Task: estimate the PET-MAD-S 1.6 (machine-learned potential) result for AsBi$_{2}$Ru$_{6}$SbTi$_{4}$ (Cm) (ε$_{biax}$ = -3% in the (001) plane, all other strains zero).
Answer: energy relative to the unstrained cell 41.91 meV/atom and mean in-plane stress, positive in tension -14.15 GPa